1. Sc2CuAl3 (Cmcm): r²SCAN formation energy per atom -0.51 eV atom⁻¹
2. Sr3Fe2O5Cl2 (I4/mmm): r2SCAN+U+rVV10 formation energy per atom -2.58 eV atom⁻¹
3. MgInAlTe4 (I-4): r2SCAN+rVV10 formation energy per atom -0.64 eV atom⁻¹
4. U6Co6Ni3B4 (P6/mmm): r²SCAN formation energy per atom -0.22 eV atom⁻¹
5. TlHgF3 (Pnma): r2SCAN+rVV10 formation energy per atom -1.75 eV atom⁻¹
6. TlAuF6 (P41212): r2SCAN+rVV10 formation energy per atom -1.62 eV atom⁻¹
7. KEuTiO4 (P4/nmm): r²SCAN formation energy per atom -3.01 eV atom⁻¹
8. Cs4BiZnCl3 (P3m1): r2SCAN+rVV10 formation energy per atom -1.66 eV atom⁻¹
9. Cs2MoCl4 (P4/mmm): HSEsol formation energy per atom -1.65 eV atom⁻¹
10. ZrMoTe2S2 (P3m1): r²SCAN formation energy per atom -1.04 eV atom⁻¹
11. NaVN2 (P4/nmm): r2SCAN+rVV10 formation energy per atom -0.94 eV atom⁻¹
12. Hf2Os2Ir4B (P4/mmm): r²SCAN formation energy per atom -0.74 eV atom⁻¹
13. CsCuCdSe2 (Cccm): r2SCAN+rVV10 formation energy per atom -0.82 eV atom⁻¹
14. Fe2SiO4 (R3m): r²SCAN formation energy per atom -2.04 eV atom⁻¹ [observed: Fe2SiO4 (fayalite, Pnma): formation enthalpy -1479.3 kJ/mol (298 K)]
15. Cu2CdSiS4 (I-42m): HSEsol formation energy per atom -0.68 eV atom⁻¹
16. RhPd2PtZn4 (I4/mmm): r²SCAN formation energy per atom -0.60 eV atom⁻¹
17. Ba4MgO5 (I4/m): r2SCAN+U formation energy per atom -2.68 eV atom⁻¹
18. Li2ZnSiO4 (I-42m): r2SCAN+U formation energy per atom -2.55 eV atom⁻¹
19. TiNbTe4 (P2/m): r2SCAN+rVV10 formation energy per atom -0.66 eV atom⁻¹
20. BaMgSn (P4/nmm): GGA-PBE formation energy per atom -0.60 eV atom⁻¹
21. Sr2CrRuO6 (P4/mbm): r²SCAN formation energy per atom -2.40 eV atom⁻¹
22. MnTiF7 (C2/c): r2SCAN+U formation energy per atom -3.17 eV atom⁻¹
23. LiOH (P3112): optB86b-vdW formation energy per atom -1.53 eV atom⁻¹ [observed: LiOH (P4/nmm): formation enthalpy -487.5 kJ/mol, or -1.684 eV/atom (298 K, reaction-solution calorimetry)]
24. MnAl2Te4 (I-4): r²SCAN formation energy per atom -0.58 eV atom⁻¹